{"compound": "Zr₂Pd₂LiAg", "space_group": "Amm2", "method": "r2SCAN+SOC", "remark": "doubtful: it includes the strain energy of another functional's geometry", "energy of mixing from ZrPdAg and ZrPdLi in the I4mm structure [meV/atom]": -18.80}